With PBEsol, we obtain for cubic Ni in No. 229 (remark: doubtful) a N(E) within ~0.2 eV of EF of 1.815 states/eV per atom. Calculations on trigonal HfSnS2Te2 in No. 164 (ε_biax = -1% in the (0001) plane) with LDA yield a N(E) within ~0.2 eV of EF of 0.216 states/eV per atom. Calculations on tetragonal ordered InTe0.5S0.5 in No. 123 with AM05 yield a N(E) within ~0.2 eV of EF of 0.377 states/eV per atom and a mean Fermi speed of 8.861 10⁵ m/s. With AM05, we obtain for cubic MnIr2Ge in No. 225 a N(E) within ~0.2 eV of EF of 0.508 states/eV per atom, a mean Fermi speed of 3.574 10⁵ m/s, a spin polarisation in the vicinity of the Fermi level of 34.05 % and a largest on-site spin moment of 3.593 μB. With vdW-DF3-opt2, we obtain for Mo3W3Si2 in R32 (-1% biaxial strain in the (0001) plane) (remark: doubtful) a N(E) within ~0.2 eV of EF of 0.454 states/eV per atom. Calculations on Ta2Ag3 in I4/mmm with PBEsol yield a N(E) within ~0.2 eV of EF of 0.750 states/eV per atom, a Hill shear modulus of 49.30 GPa, a Young's modulus E in the Hill approximation of 134.5 GPa, a c11 of 246.9 GPa, a c12 of 119.1 GPa and a c13 of 133.9 GPa. Calculations on tetragonal TiMn2Fe5 in No. 139 (ε_biax = +3% in the (001) plane) with r2SCAN (remark: doubtful) yield a N(E) within ~0.2 eV of EF of 0.763 states/eV per atom, a spin polarisation in the vicinity of the Fermi level of -47.49 %, a largest on-site spin moment of 3.626 μB, a strain energy of 9.225 meV/atom and a direction-averaged in-plane stress σip (positive for tension) of 3.468 GPa. Calculations on hexagonal Hf2AlC in No. 194 (in the unit cell of Ta2AlC) with optB88-vdW yield a N(E) within ~0.2 eV of EF of 0.351 states/eV per atom.